Computed values

r2SCAN+D3(BJ) gives CuV₃O₈ (C2/m, monoclinic) (-0.5% biaxial strain in the (010) plane) (remark: doubtful: the result may have an error that comes from the set-up or the analysis) a net moment of 0.17 μB/atom.